First-principles data

Calculations on monoclinic PbGeSi₁₆C₂ (Cm, No. 8) with PBEsol (remark: doubtful: the cell and its end members may not have kept one structure) yield a mixing energy relative to GeSi₈C and PbSi₈C in the R3m structure of -3.963 meV per atom.